Simulation summary

Calculations on the reaction Rh(hfac)(CO)2* → Rh(CF3C(O)CC(CF3)O)(CO)2* + H* on Rh(111) precovered with 0.6 hfac per nm² (1.57 nm² cell, hfac: hexafluoroacetylacetonate) with harmonic transition-state theory on r²SCAN+rVV10//rev-vdW-DF2 (remark: the same calculation in rev-vdW-DF2 missed its lab check on clean surfaces' barriers; the slab's lower magnetic state isn't used; may be too fast, as any rise to the separated fragments isn't counted) yield a log10(kf/s⁻¹) at 200 °C of 0.0, a log10(kf/s⁻¹) at 300 °C of 2.4, a log10(kf/s⁻¹) at 400 °C of 4.1 and a log10 of the probability of reaction per impinging gas molecule at 300 °C, provided the layer does not block it of 0.0.
With r²SCAN ΔSCF on r²SCAN+rVV10 geometries, we obtain for a surface Cu atom (bonded to 9 Cu, and to N of the adsorbate; 0.1 Å above the adsorbate-free surface's top heavy atom) beside intact adsorbed SiH3(NMe2) on clean (111) surface of copper (at a coverage of 1.14/nm²) (remark: its lab check passed, but had no case like this) an EB(Cu 2p3/2) (EF = 0, calibrated to one experimental line) of 932.61 eV, a Cu 2p3/2 binding energy shift relative to the substrate peak of -0.19 eV, a Cu 2p3/2 CLS in the initial-state approximation, relative to the substrate peak of -0.20 eV and a final-state contribution to the Cu 2p3/2 core-level shift relative to the substrate peak of 0.01 eV.
Calculations on HfO2:Ca (Pca2₁, 6.25% cation-site substitution, 3.12% of O sites vacant for charge balance) ((111) epitaxial film, biaxial strain of -2%, alloy modelled by one Hf30Ca2O62 SQS, spatially uniform switching where the spacer layers turn polar and the polar layers turn into spacers) with HSE06 on r²SCAN+rVV10 geometries (remark: not checked against measurements) yield an activation barrier for ferroelectric switching of 62.2 meV per formula unit.
With LAK on r²SCAN geometries, we obtain for an O atom (bonded to 1 In, 1 Ga and 2 Zn; 2.49 Å from the defect) at interstitial H (charge -1; as H on metal; nearest metals Zn at 1.7 Å, Ga at 1.9 Å, Ga at 2.8 Å, In at 2.8 Å and Zn at 2.9 Å) in amorphous multicomponent oxide with In, Ga and Zn cations in a mole ratio of 1:3:6 (remark: such values missed their lab check; a learned potential made the glass; usually not the lowest form at this charge) a C_Q (e²qQ/h) of ¹⁷O of -1.95 MHz.
With RPBE//rev-vdW-DF2, we obtain for the reaction CHC(C)CH(O)CC* → CHC(C)CHO* + C2* on Ir(100) an activation energy from the adsorbed reactant of 0.30 eV.
With r²SCAN+rVV10, we obtain for the band of the symmetric C-H stretch of CH3 bonded to N (6 modes per cell) at the reacting site after the step Si-H* + Hf(NMe2)4 → Si-Hf(NMe2)3* + HNMe2 on H-terminated 4H-SiC(0001) (one H per surface Si atom) (1.0 nm² supercell) (remark: not checked against measurements; the product may have lower forms) an IR intensity per cell with the field normal to the surface of 42 km/mol.
Calculations on GaN(0001) at 3 F per 4 top-layer Ga, in which 5.7 N atoms per nm² have each been replaced by 3 F (surface unit cell of 1.05 nm²) with r²SCAN+rVV10 (remark: a rebuilt layer, which a real surface needn't reach; from a provisional projection; the polar slab has an unscreened field) yield a mean ICOHP of the intact back bonds to F before the modification (lifted surface Ga bonded to 3 F of the added atoms) of -2.51 eV and a mean ICOHP of the intact back bonds to F after the modification (lifted surface Ga bonded to 3 F of the added atoms) of -4.39 eV.
Calculations on MgZnO2 (Pmc21) with Ce on 3.12% of the Mg sites (6.6×10²⁰ cm⁻³) (ordered alloy, periodic array of neutral dopants, at the undoped r2SCAN lattice, no spin-orbit coupling) with r²SCAN (remark: not checked against measurements) yield a mean energy of the second-lowest majority-spin Ce f level in the conduction band (above the valence band edge) of 4.66 eV, a bottom of the second-lowest majority-spin Ce f level in the conduction band (above the valence band edge) of 3.95 eV, a top of the second-lowest majority-spin Ce f level in the conduction band (above the valence band edge) of 5.26 eV, a filling of the second-lowest majority-spin Ce f level in the conduction band of 0.0 % and a share on Ce of the second-lowest majority-spin Ce f level in the conduction band of 82 %.
Calculations on H interstitial near the interface between Al2O3 and In-terminated InP(001) (1.7 Å into the InP from interface 2, the lower cation-terminated (001) face of InP against Al2O3, bonded to 1 P at charge +1, bonded to 1 P at charge -1) with r²SCAN (remark: one site in one model; shallow levels aren't counted) yield a lowest-energy charge state over the entire InP bandgap of 1 e.
With r²SCAN, we obtain for an O atom (bonded to 4 Zn at 1.94 to 1.99 Å) in amorphous Ga-Zn oxide (Ga:Zn = 1:1) (defect-free, quenched sample 7) (remark: such values missed their lab check; a learned potential made the glass) a C_Q (e²qQ/h) of ¹⁷O of 0.66 MHz and a quadrupolar asymmetry parameter ηQ of 0.79.
Calculations on the etch step (*Ge)2(*GeI)GeI + Br(g) → (*Ge)2GeIBr + *GeI• (Br• breaking the Ge-Ge dimer bond) on Ge(100)-(2×1), with one I on each dimer atom (1.28 nm² cell) with rev-vdW-DF2//r²SCAN+rVV10 (remark: r2SCAN+rVV10 missed its lab check on barriers; its electronic state is in doubt; semilocal DFT tends to lower or remove radicals' barriers; the etchant has already bound at the start; the saddle may be that of another motion) yield a ΔE‡ from an intermediate of 0.36 eV.
With LDA on r²SCAN+rVV10 geometries, we obtain for a slab model of the antipolar orthorhombic Pbca HfO2 (001) surface (free-standing, 6 cation layers) (bare slab with 2 Al replacing Hf in the second cation layer and 1 oxygen vacancy per 52 Å² in-plane cell, indices in the 10.0 × 5.2 × 5.0 Å basis) (remark: the same calculation in r2SCAN+rVV10 missed its lab check; includes a move of the O vacancy to the surface; the doped film is only metastable with the dopants in the middle) an E(Al in the given layer) − E(Al at the film center) of -0.791 eV per Al.
With r²SCAN, we obtain for an O atom (bonded to 4 Zn at 1.94 to 2.07 Å) in non-crystalline In-Zn oxide of metal composition In:Zn = 1:2 (quenched structure 5, no defects) (remark: such values missed their lab check; a learned potential made the glass) a C_Q (e²qQ/h) of ¹⁷O of -3.18 MHz and a quadrupolar asymmetry parameter ηQ of 0.85.
Calculations on an O atom (bonded to 1 In and 2 Ga; 3.41 Å from the defect) at interstitial H (charge -1; as a hydroxyl; nearest metals Ga at 2.4 Å, In at 2.5 Å, Ga at 2.7 Å, Zn at 2.7 Å and In at 2.7 Å) in amorphous multicomponent oxide with In, Ga and Zn cations in a mole ratio of 2:1:1 with HSE06 on r²SCAN geometries (remark: such values missed their lab check; a learned potential made the glass; metals trap two of the electrons, and in HSE06 such forms are almost never as stable as charge +1; includes a lasting rearrangement of the glass) yield a C_Q (e²qQ/h) of ¹⁷O of -4.14 MHz.
With RPBE ΔSCF on r²SCAN+rVV10 geometries, we obtain for a surface Co atom (bonded to 9 Co, and to Cl of the adsorbate; 0.1 Å above the adsorbate-free surface's top heavy atom; one of 10 alike) beside reacted GeCl4 (split into Ge (on Co) and 4 × Cl (on Co)) on bare Co(0001) (coverage 1.19 per nm²) (remark: its lab check passed, but had no case like this; its calibration, in a metal, may not carry over; other products may be lower; about the mean of a spin-split line) an EB(Co 2p3/2) (EF = 0, calibrated to one experimental line) of 778.13 eV.
Calculations on a neutral S atom on As's site in bare InAs(110) surface (surface cell area 1.57 nm²) with rev-vdW-DF2//r²SCAN+rVV10 (remark: r2SCAN+rVV10 missed its lab check; may include the trapping of the dopant's carrier) yield a segregation energy from the 6th layer to the outermost layer, negative when segregation is favoured of -0.32 eV, an energy change on moving the atom from the sixth layer to the second layer of -0.04 eV, a total-energy difference E_3rd layer − E_6th layer of 0.01 eV and a ΔE_seg (L6 → L4), <0 favourable of -0.01 eV.
With r²SCAN on r²SCAN+rVV10 geometries, we obtain for one Ar atom in MgAl2O4 with an amorphous structure (lowest-energy site in one cell, centered 2.45 Å from the nearest atom of the pristine glass, shortest contact Ar–Al 2.56 Å) (remark: not checked against measurements; a learned potential made the glass) a ΔE_sol (free gas → dissolved state, negative if exothermic) of 2.09 eV.
With r²SCAN+rVV10, we obtain for NaCl-type ZnO with 8.33% Na and 8.33% Al substitution on the cation sublattice (σ = 0, single SQS configuration, Zn40Na4Al4O48) (remark: the same calculation in HSE06 missed its lab check) a calculated Eg (counting any defect levels) of 1.8 eV.
With rev-vdW-DF2, we obtain for the reaction CH3CH(CH3)OH* → CH3CH(CH2)OH* + H* on Mo(110) precovered with 2.3 (Cp) per nm² (1.75 nm² cell) a length of the breaking C-H bond in the transition state of 1.48 Å, an abs(ν_imag) at the TS, rigid slab of 1046 cm-1, a Q_ads^TS (Bader, net) of -0.41 e and a zero-point energy correction to the forward activation energy of -0.17 eV.
With PBEsol on HSE06 geometries, we obtain for the Au_Si–Sb_Si complex in Si (charge 0, spin 1, about C3v symmetry, nucleus: Si with 4 Si at 2.36 Å, 7.69 Å from the atom with the most spin, mean of 6 alike) (remark: the ground state is unsure) a local spin population from Voronoi analysis of 0.016 electrons.
Calculations on the etch step (*O)2SiCl2 + HCl(g) + H2O(g) → (*O)SiCl3 + *OH + H2O(g) (HCl breaking the Si-O back bond, with H2O as the proton's relay) on α-quartz SiO2(0001) with 9.7 geminal silanols per nm² (1.44 nm² cell) with rev-vdW-DF2//r²SCAN+rVV10 (remark: r2SCAN+rVV10 missed its lab check on barriers; a lower path may exist; a proton is already shared or passed in the adsorbed state) yield an activation barrier relative to the adsorbed reactants of 2.11 eV.
With r²SCAN, we obtain for a Ga atom (bonded to 6 O; 3.81 Å from the defect) at an O vacancy with one H 2.4 Å away (charge -1; as H on metal; the missing O was bonded to 3 Ga; the metals nearest to the vacant site are Ga at 1.4 Å, Zn at 2.0 Å, Ga at 2.3 Å, Zn at 3.0 Å and Ga at 3.2 Å) in amorphous In-Ga-Zn oxide (In:Ga:Zn = 1:2:1) (remark: such values missed their lab check; a learned potential made the glass; metals trap two of the electrons, and in HSE06 such forms are almost never as stable as charge +1) a nuclear quadrupole coupling constant C_Q of ⁷¹Ga of 18.3 MHz and a quadrupolar asymmetry parameter ηQ of 0.48.
With HISS, we obtain for the Al_Hf–Al_Hf complex in monoclinic HfO2 (space group No. 14) (M_tot = 1 μ_B at q = -1, M_tot = 0 μ_B at q = -2, metastable state at q = -2) (remark: one charge is never the lowest (negative U); this method missed its lab check) a double acceptor level (1-/2-) above Ev of 1.83 eV and a double acceptor level (1-/2-) below Ec of 4.75 eV.
Calculations on the Ge_Hf defect in ordered Hf0.5Zr0.5O2 (space group No. 7) (overall spin moment 1 μB when the defect charge is -1, 0 μB when it is -2) with r²SCAN (remark: one charge is never the lowest (negative U); such barriers missed their lab check, and real ones can be far lower) yield a classical electron-capture energy barrier from the crossing of the configuration-coordinate curves, initial charge -1 of 0.05 eV and an Eb (Marcus), electron capture, q = -1 of 0.04 eV.